Calculated properties

Calculations on P incorporated on the Te sublattice (P_Te) in CuHg₂GaTe₄ (I-42m, tetragonal) (sublattice concentration 1/16) with DFT (r2SCAN) yield a substitutional energy of 0.7 eV.
Calculations on Cu incorporated on the Rh sublattice (Cu_Rh) in A15 Cr₃Rh (Pm-3n, cubic) (sublattice concentration 1/8) with rev-vdW-DF2 (remark: doubtful: it includes the strain energy of another functional's geometry) yield a substitutional energy of 0.5 eV.
Calculations on Zn substituting for Ga in Sr5Ga2Bi (Fmmm) (1 in 8) with hybrid DFT (HSE06) yield a substitutional energy of 0.5 eV.
With DFT-PBEsol, we obtain for In substituting for Zn (next to 4 Te) in HgZnSeTe (P-4m2) (1 in 8) a substitutional energy of 0.8 eV.